Computed values

r²SCAN predicts that a substitutional Ca impurity at the Pd site in 1T-palladium ditelluride (1 out of 9) has a substitution energy of -0.38 eV. r2SCAN+rVV10 gives S substituting for Br (site 2 of 2) in FeZrBr6 (space group C2/m) (1 in 24) (remark: doubtful: it includes the strain energy of another functional's geometry) a substitution energy of 1.93 eV. rSCAN predicts that a substitutional Se impurity at the O site (site 2 of 2) in tetragonal lead(II,IV) oxide (1 out of 16) (remark: doubtful: it includes the strain energy of another functional's geometry) has a substitution energy of 2.25 eV. r²SCAN gives a substitutional Al impurity at the Ge site in BeHgGeSe₄ (space group I4̄, no. 82) (1 out of 5) a substitution energy of -0.65 eV. r²SCAN gives a substitutional Fe impurity at the Ti site in ilmenite nickel(II) titanate (1 out of 8) (remark: not the ground state; doubtful) a substitution energy of 6.25 eV. GAM predicts that a substitutional Al impurity at the Ga site in V₂GaC MAX phase (1 out of 8) has a substitution energy of 0.28 eV. HSE gives a substitutional In impurity at the Sn site (next to 3 Si and 1 Sn) in ordered Sn₀.₁₈₇₅Ge₀.₀₆₂₅Si₀.₇₅ (space group Cm, no. 8) (1 out of 9) (remark: doubtful: it includes the strain energy of another functional's geometry) a substitution energy of 0.32 eV. MS1 predicts that Re substituting for Te (site 1 of 3) in α-As2Te3 (space group C2/m) (1 in 18) (remark: doubtful: it includes the strain energy of another functional's geometry) has a substitution energy of 2.63 eV. HSE predicts that a substitutional Hf impurity at the Zr site in Rb₂ZrCl₂I₄ (space group C2/m, no. 12) (1 out of 4) has a substitution energy of 0.02 eV. r²SCAN gives a substitutional Fe impurity at the Pd site in tantalum palladium sulfide (Ta₂PdS₆) (space group C2/m, no. 12) (1 out of 5) (remark: doubtful: it includes the strain energy of another functional's geometry) a substitution energy of 0.48 eV. HSE gives In substituting for Ge (site 2 of 2) in La8PtGe5 (space group I-4) (1 in 10) (remark: doubtful: it includes the strain energy of another functional's geometry) a substitution energy of 1.42 eV. GGA-PBEsol gives a substitutional Ga impurity at the Al site (5-fold site) in Ti₂CoCu₃Al₂ intermetallic (space group Pm, no. 6) (1 out of 8) a substitution energy of 0.05 eV. GGA-PBEsol gives C substituting for N (next to 1 Al and 3 Ga) in InGa3Al2N6 (space group P31m) (1 in 18) a substitution energy of 4.00 eV. GGA-PBEsol gives a substitutional Sn impurity at the Ti site in B11 TiAu (space group P4/nmm, no. 129) (1 out of 16) a substitution energy of 0.65 eV. optB86b-vdW gives a substitutional Ti impurity at the Cr site in tungsten molybdenum chromium carbide (WMoCrC₃) (space group P6̄, no. 174) (1 out of 6) (remark: doubtful: it includes the strain energy of another functional's geometry) a substitution energy of -0.34 eV. OFR2 predicts that a substitutional Zr impurity at the Sr site in strontium palladium germanide (Sr₂Pd₆Ge₃) (space group P31m, no. 157) (1 out of 6) (remark: doubtful: it includes the strain energy of another functional's geometry) has a substitution energy of 0.60 eV. GGA-PBEsol gives a substitutional Cu impurity at the Co site in barium cobalt phosphide (BaCo₂P₄) (space group I4/mmm, no. 139) (1 out of 8) a substitution energy of 0.83 eV. r²SCAN predicts that Pb substituting for Ge in Cu2GeTe3 (space group Cm) (1 in 5) has a substitution energy of -0.05 eV. HSE gives Si substituting for Al (site 2 of 6) in AgCu3Al6 (space group P3m1) (1 in 18) a substitution energy of 0.99 eV. optB88-vdW gives I substituting for Se in Pd5Se2 (space group P-1) (1 in 8) (remark: doubtful: it includes the strain energy of another functional's geometry) a substitution energy of 0.95 eV. GGA-PBEsol predicts that a substitutional Mn impurity at the vanadium site (site 1 of 2) in V₄GaSiN₂ (space group P6̄m2, no. 187) (1 out of 16) has a substitution energy of 1.11 eV. HSE predicts that a substitutional Na impurity at the La site in rhombohedral perovskite LaCuO₃ (1 out of 8) has a substitution energy of 7.81 eV. HSE gives a substitutional Y impurity at the Sc site (9-fold site) in Sc₄N₂Te₃ (space group Pnma, no. 62) (1 out of 16) (remark: doubtful: it includes the strain energy of another functional's geometry) a substitution energy of -0.11 eV. r²SCAN gives a substitutional Mo impurity at the Ta site in TaNbCo₃Cu intermetallic (space group Amm2, no. 38) (1 out of 6) a substitution energy of 0.51 eV.